First-principles data

Within r2SCAN+rVV10, Ti₂Se₉ (No. 2) is found to have an elastic constant (C44) of 14.1 GPa, an elastic constant (C55) of 11.0 GPa, an elastic constant (C66) of 11.9 GPa, an elastic constant (C14) of 4.1 GPa, an elastic constant (C15) of 7.6 GPa and an elastic constant (C16) of 5.9 GPa.
Ti₂TeSe₆ (No. 12) was studied in r2SCAN+rVV10, where its elastic constant (C11) equals 44.9 GPa, its elastic constant (C12) equals 17.6 GPa, its elastic constant (C13) equals 36.2 GPa, its elastic constant (C22) equals 104 GPa, its elastic constant (C23) equals 17.9 GPa and its elastic constant (C33) equals 58.8 GPa.